DFT results

When ScZr3S4 (space group Pm-3m) is calculated with PBEsol, the theoretical E_g is 0.0 eV.

When Ni2YGe (space group P63/mmc) is calculated with PET-OMat-S (machine-learned potential), the c44 is 42.99 GPa, the Voigt-Reuss-Hill Poisson ratio ν_VRH is 0.299, the longitudinal sound velocity v_l (polycrystalline) is 4.785 km/s, the transverse sound velocity v_t of the polycrystalline aggregate is 2.561 km/s and the elastic Debye temperature θ_D is 336.1 K.

We ran PBEsol on Ni7Ge (space group P-6m2) and found that its ΔE_f is -0.1 eV/atom.

When In2O3 (space group C2/m) (at a pressure of 10 GPa) is calculated with PBEsol, the hole effective mass (harmonic mean over directions) is 1.168 m0.

When AgNaI6 (space group P-1) ((001)-plane biaxial strain: +1.5%, cell clamped out of plane) is calculated with PBEsol, the strain energy is 1.280 meV atom⁻¹ and the average in-plane stress (tensile positive) is 0.353 GPa.

When In6ScY (space group P4/mmm) is calculated with PBEsol, the N(E) within ~0.2 eV of E_F is 0.452 states/eV per atom.

We ran PBEsol on Pd2LaCaAs2 (space group P-3m1) and found that its atomic volume is 21 A^3/atom.

When ZnTe (space group P6422) (at 4 GPa) is calculated with TASK, the theoretical minimum vertical band gap is 1.905 eV. Experimentally, ZnTe (F-43m) at ambient pressure has a band gap of 2.26 eV (bulk).

When Ag7Cu (space group Fm-3m) (+1% equibiaxial strain in (100)) is calculated with GFN1-xTB (tight binding), the atomic volume is 19 A^3/atom.

We ran HSE06 on Cs2ScI5 (space group P4/mmm) (remark: doubtful) and found that its hole effective mass (harmonic mean over directions) is 0.928 m0.

We ran PBEsol on B6NP5 (space group Pmm2) (+1.5% equibiaxial strain in (001)) and found that its onset energy of strong light absorption (abs. coeff. 10/μm) is 3.396 eV, its reflectivity at 589 nm is 28.87 %, its n(589 nm) is 3.321, its imaginary part of the refractive index at 589 nm is 0.077, its n(193 nm) is 3.036 and its imaginary part of the refractive index at 193 nm is 3.529.

When Au6PdMg (space group I4/mmm) is calculated with TPSS, the reflectivity at 589 nm is 59.26 %, the n(589 nm) is 1.779, the imaginary part of the refractive index at 589 nm is 3.121, the n(193 nm) is 1.444 and the imaginary part of the refractive index at 193 nm is 1.493.